DFT results

Q: What does PBEsol + defect scattering theory give for the point defect $\mathrm{Al_{i}}$ in AlRu (space group Pm-3m, No. 221) (with one ruthenium atom dislodged from its original site) (remark: not checked against measurements; may not be converged with the cell's size; less reliable, as a host atom has left its site; may depend on the cell's size)?
A: The specific residual resistivity (dilute limit) is 21.3 μΩ cm per at.%.

Task: estimate the rev-vdW-DF2 result for adsorbed Mo(HBr)(NH)Br$_2$ on β-phase Mo$_2$N(001) with a mixed Mo–N termination (remark: some starts fell apart, so it may be short-lived).
Answer: Bader charge on the adsorbate (net) -0.86 e, work function change upon adsorption at one adsorbate per 1.08 nm² -0.39 eV and highest harmonic wavenumber of the adsorbate 3358 1/cm

Task: estimate the PBEsol result for LuAg4 (space group I4/m) (r2SCAN structure).
Answer: ρ₀λ product along a (constant mean free path approximation) 16.5 ×10⁻¹⁶ Ω m², ρλ along the c axis at constant λ 13.9 ×10⁻¹⁶ Ω m² and resistivity-mean free path product ρλ in the constant-λ approximation (from the orientationally averaged conductivity) 15.5 ×10⁻¹⁶ Ω m²

Q: What does rev-vdW-DF2 give for an ordered monolayer of the thiol C12H26S (R-SH → RS* + ½ H2, R = dodecyl) on clean Mo(110) (remark: not checked against measurements; a small difference, which magnifies errors)?
A: The grafting energy per additional molecule between grafting densities of 3.58 and 4.09 nm⁻² (negative = favourable) is -3.1 eV and the grafting energy per additional molecule between grafting densities of 4.09 and 4.77 nm⁻² (negative = favourable) is -3.3 eV.